Simulation summary

Crystal, System, Theory, Remark, Result
"H-precovered Si(001)-(2×1), reaction site excepted, with one Ga atom in the subsurface directly under the site", "reaction Ge2H6(g) → GeH3* + GeH3* (dissociative adsorption) at the two atoms of one dimer (bare Si and bare Si), 2.36 nm² cell", rev-vdW-DF2//r2SCAN+rVV10, r2SCAN+rVV10 missed its lab check on barriers, "transition-state energy relative to the adsorbed state 0.42 eV; apparent barrier referenced to separated reactants 0.01 eV; E_a,overall (largest energy increase from any state to a later one) 0.42 eV"
clean Ru(0001) surface, "Cl atom (in Cl2Ti; bonded to Ti, and to Ru of the surface; one of 2 alike) of the adsorbed product of the step TiCl3* → TiCl2* + Cl* (earlier: TiCl4 dissociates at its bond to Cl), coverage 0.99 per nm²", RPBE ΔSCF on r2SCAN+rVV10 geometries, "its lab check passed, but had no case like this; the product may have lower forms", Cl 2p3/2 core-level binding energy relative to E_F (calibrated against one experimental peak) 198.69 eV
isolated system of one neutral sulfur atom and one neutral niobium atom, "lowest electronic state found, head-on collision, by centre-of-mass energy", scalar-relativistic Hartree-Fock, not checked against measurements, r_min at 1000 eV 0.536 angstrom; r_min at 3000 eV 0.3642 angstrom
the gas-phase reaction Al(N(CH3)2)2(dmap) → Al(CH3NCH2CH(CH3)O)(N(CH3)2)2 + CH3, dmap: 1-dimethylamino-2-propoxide, optB88-vdW//PBE0-D3(BJ), not checked against measurements, enthalpy change for the reaction at 298 K 260.3 kJ/mol
single Mo adatom on one-layer MoSe2, -, transition-state theory on HSE06//r2SCAN+rVV10 with r2SCAN+rVV10's prefactor, the same calculation in r2SCAN+rVV10 missed its lab check on barriers; functionals disagree on its spin, "surface-diffusion hop rate per path, lowest-barrier direction, 25 °C 5.6e+10 s⁻¹"
pristine NiSi(010) in the Pnma setting with b as the smallest lattice parameter, "reacted SiI4 (split into I2Si (on Ni and Si) and 2 × I (on Ni and Si)), coverage 0.89 per nm²", r2SCAN on r2SCAN+rVV10 geometries, "the thin slab distorts; the surface is metastable, as it has a lower form; other products may be lower", work function after adsorption 4.50 eV
sphalerite-type AlN with Y occupying 33.3% of the cation sublattice, "stress-free, one quasi-random Al32Y16N48 cell", DFT-PBEsol, not checked against measurements, energy referenced to the wurtzite polymorph 95.7 meV per formula unit
adsorbed WO2Cl2 + adsorbed H → adsorbed WO2Cl + adsorbed HCl on Si-terminated tetragonal WSi2(112), -, optB88-vdW//rev-vdW-DF2, the same calculation in rev-vdW-DF2 missed its lab check, transition-state energy relative to the separately adsorbed reactants 1.90 eV
full-Heusler SnHfNi2, r2SCAN structure, DFT-PBEsol, -, Sharvin conductance per unit area through the (001) plane 0.541 ×10¹⁵ S/m²; Sharvin conductance per unit area through the (110) plane 0.557 ×10¹⁵ S/m²; Sharvin conductance per unit area through the (111) plane 0.584 ×10¹⁵ S/m²
the gas-phase reaction BiEt3 → BiHEt2 + C2H4, -, transition-state theory on ωB97M-V//PBE0-D3(BJ), not checked against measurements, log10 k∞ (s⁻¹) at 200 °C -12.8; log10 k∞ (s⁻¹) at 300 °C -8.2; log10 k∞ (s⁻¹) at 400 °C -4.9
gaseous WF6(AsH3), -, PBE0-D3(BJ), -, "W-F bond length (central atom to ligand) 1.833 angstrom; W-As bond length (central atom to ligand) 4.603 angstrom; IAO charge on the central W 2.48 e; q_Bader(W), central atom 3.57 e"
GaAs (F-43m) with Cd on 3.12% of the Ga sites (6.9×10²⁰ cm⁻³), "periodic array of neutral dopants, at the undoped r2SCAN lattice, no spin-orbit coupling", TASK on r2SCAN geometries, the same calculation in HSE06 missed its lab check, upward shift of the absorption onset energy 0.332 eV; hole optical mass 0.410 m_e; unscreened plasma frequency 1.52 eV
gas-phase reaction Se(NEt2)2 + NH3 → Se(NH2)(NEt2) + HNEt2, -, ωB97M(2)//PBE0-D3(BJ), not checked against measurements, ΔH(298 K) of reaction 13.8 kJ/mol
zinc-blende Ge0.5Si0.5, La on the Ge site, DFT-r2SCAN, -, "r_min(La–Si), charge state q = +1 2.79 angstrom; lanthanum displacement from the lattice site in the +1 charge state 1.22 angstrom; r_min(La–Si), charge state q = 0 2.79 angstrom; lanthanum displacement from the lattice site in the 0 charge state 1.18 angstrom; r_min(La–Si), charge state q = -1 2.78 angstrom; lanthanum displacement from the lattice site in the -1 charge state 1.16 angstrom"
clean (100)-oriented TiN surface, "reaction RuCp2 → C10H9Ru* + H* (by C-H scission, with the H going to the surface's N; RuCp2 = bis(cyclopentadienyl)ruthenium) at a full inhibitor layer of ethanol (bound by EtOH → C2H5O* + ½ H2; 6.7 per nm²), less one molecule per cell,, 1.78 nm² cell", r2SCAN+rVV10, not checked against measurements; a lower path may exist; its electronic state is in doubt, ΔE‡ (from the adsorbed state) 2.41 eV
dissociation of adsorbed Rh(CH2CHCH2) into adsorbed Rh(CH2CHCH) and H on the Al/Rh-terminated RhAl(110) surface, -, rev-vdW-DF2, this method missed its lab check, activation energy (E_a) relative to the adsorbed reactant state 0.71 eV
the reaction 3 Al(CH3)3(g) + 1/2 [ScBr3]2(g) → Al3Sc(s) + 3 C2H6(g) + 3 CH3Br(g), -, rev-vdW-DF2, "this method missed its lab check, putting depositions too far uphill", "electronic reaction energy ΔE_r 1.81 eV; ΔG_rxn (200 °C, each gas at 1 bar) 1.60 eV; ΔG_rxn (300 °C, each gas at 1 bar) 1.51 eV; ΔG_rxn (400 °C, each gas at 1 bar) 1.43 eV"
low-density amorphous SiO2, "one Cl2 molecule, at one cell's bottleneck, in a ring of 9 Si and 9 O atoms, centred 2.82 Å from the nearest atom of the undisturbed glass, closest contact Cl to O 2.96 Å", PBE0-D3(BJ) on r2SCAN+rVV10 geometries, not checked against measurements; the glass is a bond-switching model, "E_TS − E_gas for permeation (TS: highest point of the easiest path through the glass, gas: free-gas reference state) -0.04 eV; diffusion activation energy E_D (maximum along the most favourable pathway through the glass, measured from the most stable site) 0.45 eV"
gas-phase reaction Hf(iPr)Cl3 → HfCl3 + iPr, -, a collision-limit estimate on CCSD(T)//PBE0-D3(BJ), not checked against measurements, "log10(k∞,max/s⁻¹) at 200 °C -12.8; log10(k∞,max/s⁻¹) at 300 °C -7.2; log10(k∞,max/s⁻¹) at 400 °C -3.4"
RhSi (amorphous), melt-quenched, DFT-PBEsol, not fully relaxed; a learned potential made the glass, typical nearest-neighbour Rh–Rh separation 2.80 angstrom; typical Rh-to-nearest-Si distance 2.35 angstrom; typical nearest-neighbour Si–Si separation 2.60 angstrom
formation of the SeCl⁺/H⁻ ion pair in electron collisions with free SeHCl molecules, -, PBE0-D3(BJ)//ωB97X-D3(BJ), not checked against measurements, thermochemical threshold at 0 K 11.61 eV
gaseous LiF, name: lithium fluoride, ωB97X-D3(BJ), -, ZPE 0.057 eV; ω_e 918 cm-1
"p(2×2)-O/Ir(111) (0.25 ML, fcc hollow)", "I atom (in HfI3; bonded to Hf, and to Ir of the surface; one of 2 alike) of reacted HfI4 (split into HfI3 (on Ir and O) and I (on Ir)), coverage 0.98 per nm²", r2SCAN on r2SCAN+rVV10 geometries, other products may be lower, "ground-state QTAIM charge of I -0.23 e; final-state Bader charge of I, including the core-hole charge 0.11 e; core-hole-induced increase in the adsorbate's Bader electron count (overestimates CT) 0.75; spread of the I 3d5/2 initial-state shifts across like atoms (highest minus lowest) 0.12 eV"
Si–O bond cleavage in Si(OSiH3)(OH)2-OSiH3 (SiO2 cluster model) by HF with HCl in aqueous solution, "3 further explicit waters, etchant at 1 mol/L, its parts already together, associative path", ωB97M-V/SMD//B3LYP-D4, this method missed its lab check, electronic part (gas phase) of the Gibbs activation barrier at 25 °C -46.8 kJ/mol; contribution of implicit solvation to the free energy of activation at 25 °C 36.2 kJ/mol; vibrational zero-point term in the activation Gibbs energy at T = 25 °C 9.4 kJ/mol; thermal contribution to the activation enthalpy (excluding zero-point energy) at 25 °C -1.8 kJ/mol; −TΔS‡ at 25 °C 62.0 kJ/mol